Calculated properties

At the CHGNet 0.3.0 (machine-learned potential) level, ordered PtSe₀.₁₂₅S₀.₈₇₅ (P1, triclinic) (-1.6% uniaxial deformation along [010]) shows an energy relative to the unstrained cell of 0.628 meV/atom and a uniaxial stress, positive in tension of -0.711 GPa.
According to r2SCAN+D3(BJ), LiO₂Br (P4₂/ncm, tetragonal) (ε_biax = -2.4% in the (001) plane) has an energy relative to the unstrained cell of 2.577 meV/atom and a mean in-plane stress, positive in tension of -1.087 GPa.
At the r2SCAN level, ordered Sn₀.₄₅Ge₀.₁₅Si₀.₄ (C2, monoclinic) (+2% uniaxial deformation along [001]) shows an energy relative to the unstrained cell of 2.637 meV/atom and a uniaxial stress, positive in tension of 1.623 GPa.
At the BEEF-vdW level, AgCuHgSnTe₄ (I-4, tetragonal) (-3% uniaxial deformation along [100]) shows an energy relative to the unstrained cell of 2.202 meV/atom and a uniaxial stress, positive in tension of -0.647 GPa.